First-principles data

Q: What does r²SCAN+rVV10 give for RhTiTe₄ (C2/m)?
A: The mean Bader charge (Rh) is -0.15 e, the mean Bader charge (Ti) is 1.48 e and the mean Bader charge (Te) is -0.33 e.

Task: estimate the HSE06 result for CsFe(HPO₄)F₂ (C222₁).
Answer: sizes of the largest moments within atomic spheres (Fe) 4.09 μB

Task: estimate the r²SCAN result for Cu₂Ga₂SeS₃ (C2).
Answer: electron mass (at 8° from the normal to the bc plane) 0.16 m_e, electron mass (along b) 0.17 m_e and electron mass (at 8° from c) 0.17 m_e

Q: What does r²SCAN give for Ba₂IrZn₂ (C2/m) (remark: metallic, and in good metals electrons carry most of the heat)?
A: The bulk over shear modulus is 1.94, the longitudinal sound speed is 2.66 km/s, the transverse sound speed is 1.47 km/s, the mean sound speed is 1.64 km/s, the Debye temperature is 158 K and the minimum lattice thermal conductivity is 0.33 W/(m K).

Q: What does r²SCAN give for K₂Na₂IO₆ (C2/m)?
A: The net magnetic moment is 0.1 μB per atom.

Task: estimate the r²SCAN result for Tl2Zn(SO4)2·6H2O (P21/c).
Answer: energy above hull 0.0 meV/atom, cohesive energy 3.80 eV/atom, density 3.81 g/cm³ and formation energy with spin-orbit coupling -1.227 eV/atom

Task: estimate the r²SCAN result for Hf₂ZrRu (P4/mmm).
Answer: volume 20 Å³ per atom

Q: What does r²SCAN+rVV10 give for GdErH2Br4 (P-6m2) (remark: 4f levels left out)?
A: The energy above hull is 3 meV/atom, the density is 6.11 g/cm³ and the net moment without the 4f moments of Er is 0.00 μB per formula unit.

Task: estimate the r²SCAN+rVV10 result for KSn₃Br₇ (C2/m).
Answer: nearest neighbours (Sn–Br) 2.94 Å and nearest neighbours (K–Br) 3.27 Å

Task: estimate the r²SCAN shifted to the HSE06 gap result for Ca6N3H2I (P-3m1).
Answer: refractive index at 589 nm (across c) 2.29 and refractive index at 589 nm (along c) 2.39

Q: What does r²SCAN+SOC give for SnIrTe (P2₁)?
A: The valence spin splitting is 240 meV, the conduction spin splitting is 220 meV and the conduction spin splitting coefficient α is 1.1 eV Å.

Task: estimate the r²SCAN result for SrLaPdAg (Amm2).
Answer: unscreened plasma energy of free electrons 3.81 eV, least unscreened plasma energy over polarisations 3.44 eV, lowest plasmon 8.59 eV, plasmonic quality −ε1/ε2 at 633 nm 0.20, sunlight absorbed by an opaque piece 44 % and daylight through a 10 nm film 36 %

Q: What does r²SCAN give for Ta₆Mo₅Sb (Immm)?
A: The field gradient Vzz (Sb) is 4.42 ×10²¹ V/m², the field gradient's asymmetry (Sb) is 0.59, the quadrupole coupling size (Sb) is 58.1 MHz and the highest NQR line (Sb) is 16.4 MHz.

Task: estimate the r²SCAN result for CaCoPtGe₂ (I4̄m2).
Answer: bulk modulus 100 GPa

Task: estimate the r²SCAN+SOC result for K2CdGeTe4 (I-42m).
Answer: valence spin splitting 0.00 meV, conduction spin splitting 3 meV and conduction spin splitting coefficient α 0.13 eV Å

Task: estimate the r²SCAN result for VZn7 (Fm-3m).
Answer: net magnetic moment 0.0 μB per atom

Q: What does r²SCAN+rVV10 shifted to the HSE06 gap give for NaAgRe₂O₈ (C2/m)?
A: The refractive index at 589 nm (nearly perpendicular to the ab plane) is 1.95, the refractive index at 589 nm (along b) is 2.08 and the refractive index at 589 nm (at 3° from a) is 2.13.

Task: estimate the r²SCAN result for Y₃IrAg₂In₃ (P6̄2m).
Answer: electrons per atom (filled shells, In 5s) 1.2, band centre from the Fermi level (filled shells, In 5s) -5.85 eV, electrons per atom (filled shells, In 5p) 2.4 and band centre from the Fermi level (filled shells, In 5p) -2.46 eV

Task: estimate the r²SCAN result for CaCuAl6 (P4/mmm).
Answer: interband ε2 (0.5 eV) 41, interband ε2 (0.75 eV) 41, interband ε2 (1 eV) 33, interband ε2 (1.25 eV) 25, interband ε2 (1.5 eV) 26 and interband ε2 (2 eV) 28

Q: What does r²SCAN give for Mg₃In₄Ga (C2/m)?
A: The mean Bader charge (Mg) is 1.43 e, the mean Bader charge (In) is -0.79 e and the mean Bader charge (Ga) is -1.15 e.

Task: estimate the r²SCAN result for Sr₂Au₃Zn₄Bi (P4̄m2).
Answer: computed band gap with spin-orbit coupling 0.00 eV

Q: What does r²SCAN give for Ca₂CuSn₃ (Pmm2)?
A: The states at the Fermi level per eV per atom of its element (Ca 3d) is 0.29, the states at the Fermi level per eV per atom of its element (Cu 3d) is 0.067, the states at the Fermi level per eV per atom of its element (Sn 5s) is 0.025 and the states at the Fermi level per eV per atom of its element (Sn 5p) is 0.28.

Task: estimate the r²SCAN result for Fe₂CoPt (P4/mmm).
Answer: formation energy -0.2 eV per atom

Task: estimate the r²SCAN result for V6RuGe (Pm-3).
Answer: colour CIELAB (L*) 84, colour CIELAB (a*) -2, colour CIELAB (b*) 3 and colour CIELAB (C*) 4